First-principles data

1. cubic Co (Fm-3m, #225), close-packed ledge of type A, with a fourfold microfacet, on (111)-oriented surfaces, vicinal model: unreconstructed (335), single-height steps, terrace width = 7.8 Å: LDA on rescaled PBEsol geometries (remark: the same calculation in r2SCAN+rVV10 missed its lab check) step energy per repeat unit along the edge 565 meV, ledge energy per unit length 233.3 meV/Å